Calculated properties

transition-state theory on ωB97M-V//r2SCAN+rVV10 with a CCSD(T) cluster correction run on otherwise H-terminated Si(001)-(2×1), reaction SiH3* + H* → SiH2* + H2(g) (elimination from an adsorbed fragment; the group's H leaves with the other site's H, and its Si atom bonds to that site) at neighbouring atoms of two dimers in one row (Si-SiH3 and Si-H), 2.36 nm² surface cell (remark: not checked against measurements) finished: log10[k(400 °C)/s⁻¹] = -13.2, log10[k(600 °C)/s⁻¹] = -7.3, log10[k(800 °C)/s⁻¹] = -3.5, log10[k(1000 °C)/s⁻¹] = -1.0
transition-state theory on r2SCAN+rVV10 run on α-cristobalite SiO2(101) with 4.9 single silanols per nm², etch step (*O)2SiF2 + HF(g) + HF(g) → (*O)SiF3 + *OH + HF(g) (HF breaking the Si-O back bond, with a second HF as the proton's relay; once the site has reacted with 1 HF), 1.63 nm² cell (remark: this method missed its lab check on barriers; a higher saddle may lie on the way) finished: lg(k/s⁻¹) at 25 °C, reactant already adsorbed = -10.8, lg(k/s⁻¹) at 250 °C, reactant already adsorbed = -1.3, lg(k/s⁻¹) at 600 °C, reactant already adsorbed = 3.8
transition-state theory on HSE06-D3(BJ)//r2SCAN+rVV10 run on Cl-covered Si(001)-(2×1) with rebonded SB step edges, apart from the reacting sites, reaction Cl* + H* → HCl(g) (recombinative desorption) at two neighbouring rebonded atoms at a step's foot (Si-Cl and Ge-H), 4.73 nm² surface cell (remark: r2SCAN+rVV10 missed its lab check on barriers; the products lie above the transition state; the saddle may be that of another motion) finished: log10[k(400 °C)/s⁻¹] = -3.4, log10[k(600 °C)/s⁻¹] = 0.6, log10[k(800 °C)/s⁻¹] = 3.2, log10[k(1000 °C)/s⁻¹] = 5.0